DFT results

| compound | symmetry | case | theory | remark | step-induced dipole moment μ per edge repeat (μ > 0 lowers the work function) [D] |
|---|---|---|---|---|---|
| Ru | P63/mmc | step along [0001] on the (10-10) surface, unreconstructed, terrace ending in a close pair of planes, one layer high, from the vicinal (2-1-10) surface with terraces 4.0 Å wide, lowest-energy edge termination in PBEsol, whose least coordinated atom is Ru with 7 neighbours | LDA on rescaled PBEsol geometries | such dipoles came out smaller than the few measured ones | 0.195 |
| Rh | Fm-3m | A step (close-packed, with a square microfacet) on the (111) surface, unreconstructed, one layer high, from the vicinal (557) surface with terraces 13.1 Å wide | RPBE on rescaled PBEsol geometries | such dipoles came out smaller than the few measured ones | 0.143 |
| nickel monoaluminide | #221 | step running along the [001] direction on the (110) facet, single-height unreconstructed steps separated by 10.1 Å terraces on (320), edge termination ranked second in stability by PBEsol at the centre of the chemical potential window, lowest coordination number 8 on Ni, 0.5 Al atoms missing per period with respect to bulk and terraces | RPBE on rescaled PBEsol geometries | such dipoles came out smaller than the few measured ones | 0.130 |